First-principles data

compound; symmetry; case; method; remark; result
polar orthorhombic hafnium dioxide; No. 29; W-on-Hf substitution (W_Hf), in its lowest form at each charge; r2SCAN; not checked against measurements; relaxation volume of the defect with charge 0 -2.2 Å3
cubic Y2O3; Ia-3; vacancy of O, in its lowest form at each charge; HSE06; not checked against measurements; "relaxation volume in charge state +2 with the Fermi level at the valence band maximum 3.3 Å3; Ω_rel for q = +2 with EF at the conduction-band minimum 12.6 Å3; biaxial strain coefficient of the defect formation energy ((001) plane, tensile positive), lowest value over all orientations, charge state +2, Fermi energy at the valence-band edge -37 meV/%; maximum dE_f/dε over defect orientations for biaxial tensile strain in the (001) plane, q = +2, EF at the VBM -26 meV/%; rate of change of the formation energy with uniaxial-stress tensile strain along [110], q = +2, Fermi energy at the valence band edge, lowest value over orientations -36 meV/%; upper limit over orientations of the formation energy vs. tensile strain slope, uniaxial stress along [110], charge +2, Fermi energy at the valence band edge 11 meV/%"
face-centered cubic gold; -; Al substitutional (Al_Au); PBEsol; this method missed its lab check; "relaxation volume ΔV_rel -2.0 Å3; rate of change of formation energy with (111) in-plane biaxial tensile strain 14 meV/%; dE_f/dε (uniaxial stress ∥ [100], tensile ε > 0) 2 meV/%"
rock-salt magnesium monoxide; -; Os-on-Mg substitution (Os_Mg), in its lowest form at each charge; r2SCAN; not checked against measurements; "relaxation volume in charge state +1 with the Fermi level at the valence band maximum 2.8 Å3; Ω_rel for q = +1 with EF at the conduction-band minimum 12.6 Å3"